{"formula": "Pb2CdSeTe2(110) surface", "sg": "C2/m", "case": "12.5 Å thick film", "xc": "HISS", "conduction band minimum below the vacuum level [eV]": 3.60}
{"formula": "V2FeGa(110) surface", "sg": "Ama2", "case": "9.3 Å thick film", "xc": "DFT (LDA)", "D(E) averaged from about 0.2 eV below to about 0.2 eV above E_F [states/eV per atom]": 1.032}